According to PBEsol, RbKC2O2 [Cmcm] (+3% uniaxial strain along [010]) has an energy relative to the unstrained cell of 3.264 meV/atom and a uniaxial stress, positive in tension of 2.067 GPa. At the PET-OMat-S (machine-learned potential) level, SrAg$_{2}$SnS$_{3}$Se [P1] (uniaxial strain ε = -1.5% along [010]) shows an energy relative to the unstrained cell of 0.425 meV/atom and a uniaxial stress, positive in tension of -0.366 GPa. According to PBEsol, Mn$_{2}$CoAl$_{3}$ [P4/mmm] (under biaxial strain of -3% in the (001) plane) has an energy relative to the unstrained cell of 16.36 meV/atom and a mean in-plane stress, positive in tension of -7.061 GPa. At the PET-OMAD-S (machine-learned potential) level, a 2D slab of InGaSSe (-0.75% in-plane biaxial strain) shows an energy relative to the unstrained cell of 0.699 meV/atom and a mean in-plane stress, positive in tension of -0.307 N/m. At the PBEsol level, ordered W$_{0.5}$Mo$_{0.5}$O$_{3}$ [R3m] ((0001) plane strained biaxially by -1.5%, remaining dimensions unchanged) shows an energy relative to the unstrained cell of 7.250 meV/atom and a mean in-plane stress, positive in tension of -5.466 GPa. According to r²SCAN, Cd$_{3}$HgS$_{2}$Se$_{2}$ [R3m] (under biaxial strain of +0.8% in the (11$\bar{2}$0) plane) has an energy relative to the unstrained cell of 0.749 meV/atom and a mean in-plane stress, positive in tension of 0.655 GPa. According to PET-OMat-S (machine-learned potential), Zr$_{3}$AlC [Pm$\bar{3}$m] (under biaxial strain of -0.5% in the (001) plane) has an energy relative to the unstrained cell of 0.820 meV/atom and a mean in-plane stress, positive in tension of -1.412 GPa. At the PET-OMAD-S (machine-learned potential) level, B8P6SbAs [Amm2] (-3.6% uniaxial strain along [001]) shows an energy relative to the unstrained cell of 11.36 meV/atom and a uniaxial stress, positive in tension of -7.896 GPa. According to PET-OMat-S (machine-learned potential), Ag$_{3}$TeSe$_{4}$ [Cmmm] (uniaxial strain ε = +0.5% along [001]) (remark: doubtful: the cells may differ in a second way, such as a distortion that only some of them made, so their differences needn't come from the stated change) has an energy relative to the unstrained cell of -5.174 meV/atom and a uniaxial stress, positive in tension of 0.192 GPa. At the PET-OMat-S (machine-learned potential) level, CoNiSi$_{2}$ [P2$_{1}$] (shear strain of +1.8% between the [010] and [001] directions) shows an energy relative to the unstrained cell of 1.056 meV/atom and a shear stress of 1.615 GPa. According to GAM, rock-salt TlCl (under biaxial strain of -1% in the (110) plane) has an energy relative to the unstrained cell of 0.866 meV/atom and a mean in-plane stress, positive in tension of -0.287 GPa. According to MACE-MPA-0 (machine-learned potential), PdCo3SiGe3 [Cm] (-0.8% biaxial strain in the (100) plane) has an energy relative to the unstrained cell of 1.105 meV/atom and a mean in-plane stress, positive in tension of -1.608 GPa. At the PET-OMat-S (machine-learned potential) level, Li$_{3}$GaN$_{2}$ [Ia$\bar{3}$] ((110) plane strained biaxially by -3%, remaining dimensions unchanged) shows an energy relative to the unstrained cell of 14.52 meV/atom and a mean in-plane stress, positive in tension of -8.822 GPa. At the PET-OMAD-S (machine-learned potential) level, a 2D slab of ScSbSe$_{3}$ (+0.8% in-plane biaxial strain) shows an energy relative to the unstrained cell of 0.911 meV/atom and a mean in-plane stress, positive in tension of 0.677 N/m. At the PET-MAD-S 1.6 (machine-learned potential) level, Pd$_{4}$Ag$_{5}$ [C2/m] ((001) plane strained biaxially by +1.5%, remaining dimensions unchanged) shows an energy relative to the unstrained cell of 5.430 meV/atom and a mean in-plane stress, positive in tension of 3.332 GPa. According to r²SCAN, Ga$_{2}$B$_{5}$N$_{6}$P [R3m] (under biaxial strain of +1% in the (0001) plane) has an energy relative to the unstrained cell of 2.510 meV/atom and a mean in-plane stress, positive in tension of 5.376 GPa.